- AgAu2Pd5 [Pbam], Cu(Ag), 1 in 4: DFT (r2SCAN) mean density of states in a window of roughly ±0.4 eV centred on E_F 1.000 states/eV per atom
- BiCsSr (100) surface [P4/nmm], 11.4 Å film: SCAN+rVV10 (remark: doubtful: it includes the strain energy of another functional's geometry) γ_surf 0.41 J/m^2
- Al3GaIn2Se6 [Cm]: HSE06+D3 mixing enthalpy with respect to Cm In5GaSe6 and Cm Al5GaSe6 -8.836 meV per atom
- AgAs2AuBa2 (11-20) surface [P-6m2], 4.5 Å film: hybrid DFT (HSE06) IP 3.53 eV